Calculations on Lu4O14ScTa2Y (space group C2/m, #12) with SevenNet-l3i5 (machine-learned potential) yield a Debye characteristic temperature from elastic data of 454.1 K.
Calculations on CuNb5 (space group Cmmm, #65) with DFT-PBEsol yield a Debye characteristic temperature from elastic data of 324.4 K.
Calculations on Ag3Ni2 (space group R-3m, #166) with DFT-PBEsol yield a Debye characteristic temperature from elastic data of 312.4 K.
Calculations on RbAg3Se2 (space group P-3m1) with DFT-PBEsol yield a Debye characteristic temperature from elastic data of 133.3 K.
With DFT-PBEsol, we obtain for AsIn3NP (space group Imm2, #44) a Debye characteristic temperature from elastic data of 272.4 K.
With DFT-r2SCAN, we obtain for AsGaInP (space group P3m1, #156) a Debye characteristic temperature from elastic data of 320.7 K.
With vdW-DF2, we obtain for ordered ZnSe0.5Te0.5 (space group P4/mmm, #123) a Debye characteristic temperature from elastic data of 234.2 K.
Calculations on CsAuF5 (space group C2/m) with DFT-r2SCAN yield a Debye characteristic temperature from elastic data of 168.8 K.
With DFT (LDA), we obtain for Cu2I4Zn (space group I-42m, #121) a Debye characteristic temperature from elastic data of 169.3 K.
Calculations on CuNaS (space group P63/mmc, #194) with DFT-HSE06 yield a Debye characteristic temperature from elastic data of 337.4 K.
With DFT-PBEsol, we obtain for Cu2Si2Sr (space group Fmmm, #69) a Debye characteristic temperature from elastic data of 437.5 K.
Calculations on BeZnSnSiAs4 (space group I-4) with PET-MAD-S 1.6+D3(BJ) (machine-learned potential) yield a Debye characteristic temperature from elastic data of 350.6 K.
With PET-OMAD-S (machine-learned potential), we obtain for GaAlIn2SbAs3 (space group Pmm2) a Debye characteristic temperature from elastic data of 252.2 K.
Calculations on BeS4Zn3 (space group I-42m, #121) with PET-OMat-S (machine-learned potential) yield a Debye characteristic temperature from elastic data of 410.8 K.
With PET-OMat-S (machine-learned potential), we obtain for GeHgNa2SSe3 (space group Cm, #8) a Debye characteristic temperature from elastic data of 155.1 K.
With DFT-r2SCAN, we obtain for Ga2Te3 (space group Imm2, #44) a Debye characteristic temperature from elastic data of 184.4 K. When Ga2Te3 (zinc-blende, F-43m) is measured, the Debye temperature is 245 K (polycrystal, from elastic constants, sound velocities).